Simulation summary

Compound & Method & Remark & Result \\
\hline
Re(0001) on top of Y$_2$SiO$_5$(001) (X2 oxyorthosilicate type) & r²SCAN+rVV10 & this method failed a lab check: a work of adhesion's change between two substrates & work of separation 1.26 J/m²; work of adhesion (at most twice the metal's surface energy) 1.26 J/m²; contact angle 127 degrees \\
Pm-3m PrHg(100) on Fm-3m TiN(100) & r²SCAN+rVV10 & - & work of separation 1.71 J/m²; shortest distance across 2.53 Å; contact potential 0.40 eV \\
Cd(0001) on top of Ti-terminated Ti$_5$Si$_3$(10−11) (Mn5Si3 type) & r²SCAN+rVV10 & - & work of separation 2.09 J/m²; work of adhesion (at most twice the metal's surface energy) 0.92 J/m²; contact angle 0 degrees; spacing 1.83 Å \\
AgAlSe$_2$(103) grown on AgAlS$_2$(103) & r²SCAN+rVV10 & - & work of separation 1.57 J/m²; shortest distance across 2.26 Å; interface dipole -0.51 eV \\
Ta(110) on top of YF$_3$(111) (β-YF3 type) & r²SCAN+rVV10 & this method failed a lab check: a work of adhesion's change between two substrates & work of separation 0.99 J/m²; work of adhesion (at most twice the metal's surface energy) 0.99 J/m²; contact angle 131 degrees \\
Al(110) grown on rhombohedral InSe(0001) & r²SCAN+rVV10 & this method failed a lab check: work of separation & work of separation 0.33 J/m² \\
Pnma ZrPtGe(001) on Fm-3m CdO(100) & r²SCAN+rVV10 & this method failed a lab check: work of separation & work of separation 1.91 J/m² \\
TaMoN(001) grown on CuInTe$_2$(001) & r²SCAN+rVV10 & this method failed a lab check: work of separation & work of separation 1.01 J/m² \\
NiO(100) grown on ZnGa$_2$O$_4$(100) & r²SCAN+rVV10 & - & work of separation 1.36 J/m²; shortest distance across 1.92 Å; interface dipole -0.83 eV \\
Au(111) on Pt-ended PtCoO2(0001) (delafossite structure) & r²SCAN+rVV10 & - & work of separation 3.76 J/m²; contact angle 0 degrees; spacing 2.44 Å \\
Nb(110) grown on LuVO$_4$(110) & r²SCAN+rVV10 & this method failed a lab check: work of separation & work of separation 2.15 J/m² \\
Pt(111) on top of Ta-terminated TaB$_2$(0001) (aluminium diboride type) & r²SCAN+rVV10 & this method failed its lab check & work of separation 6.04 J/m²; work of adhesion (at most twice the metal's surface energy) 4.20 J/m²; contact angle 0 degrees \\
Zn(0001) on top of TaN-terminated Ta$_2$N(11−21) (ε-Fe2N type) & r²SCAN+rVV10 & - & work of separation 2.58 J/m²; contact angle 0 degrees; spacing 2.18 Å \\
Pnma Ni3B(001) on C2/m TaAs2(20-1) & r²SCAN+rVV10 & - & work of separation 3.16 J/m²; shortest distance across 2.15 Å; contact potential -0.04 eV \\
La$_2$Si$_2$O$_7$(011) grown on AlAs(110) & r²SCAN+rVV10 & - & work of separation 0.85 J/m²; shortest distance across 1.80 Å; interface dipole -1.12 eV \\
Ni(111) on top of Bi$_2$O$_3$(010) (bismite type) & r²SCAN+rVV10 & the interface didn't stay intact; this method failed a lab check: a work of adhesion's change between two substrates & work of separation 1.13 J/m²; work of adhesion (at most twice the metal's surface energy) 1.13 J/m²; contact angle 123 degrees \\
WN(10-10) grown on AlInN$_2$(010) [wurtzite (10-10)] & r²SCAN+rVV10 & this method failed a lab check: work of separation & work of separation 1.87 J/m² \\
P63/mmc Ti(10-10) on Pnma GeSe(100) & r²SCAN+rVV10 & this method failed a lab check: work of separation & work of separation 2.83 J/m² \\
Re(0001) on top of Ta-terminated Ta$_2$N(0001) (ε-Fe2N type) & r²SCAN+rVV10 & - & work of separation 6.04 J/m²; work of adhesion (at most twice the metal's surface energy) 6.04 J/m²; contact angle 28 degrees; spacing 2.19 Å \\
P4/nmm LaSF(001) on P4/n SrBr2(001) & r²SCAN+rVV10 & - & work of separation 0.48 J/m²; shortest distance across 2.79 Å; interface dipole 0.17 eV \\
PdCu$_3$(100) grown on CaO(100) & r²SCAN+rVV10 & this method failed a lab check: work of separation & work of separation 1.02 J/m² \\
CoSn$_2$(110) grown on CdBr$_2$(0001) [4H polytype] & r²SCAN+rVV10 & this method failed a lab check: work of separation & work of separation 0.21 J/m² \\
W(110) on top of Si-terminated RuSi(111) (caesium chloride type) & r²SCAN+rVV10 & - & work of separation 4.27 J/m²; work of adhesion (at most twice the metal's surface energy) 4.27 J/m²; contact angle 85 degrees; spacing 1.88 Å \\
Pbcn FeAl3Si2(001) on I4/mmm Sr2ZnN2(001) & r²SCAN+rVV10 & this method failed a lab check: work of separation & work of separation 2.02 J/m² \\